{"formula": "ordered AlSb0.75As0.25", "sg": "P-43m", "case": "B interstitial, an ordered alloy", "xc": "r2SCAN+rVV10", "Bader charge on B for defect charge state q = +1 [e]": -1.12, "Bader charge on B for defect charge state q = 0 [e]": -1.04, "Bader charge on B for defect charge state q = -1 [e]": -1.30}